Formula, Symmetry, Method, Volume [Å³/atom]
CuTa2O6, Immm, r2SCAN+U, 11.8
Zn3As2Se6, I-43m, r2SCAN, 27.2